DFT results

With LMBJ, we obtain for Al4Se5S (Cm) a hole mass (harmonic mean over directions) of 0.837 m_e.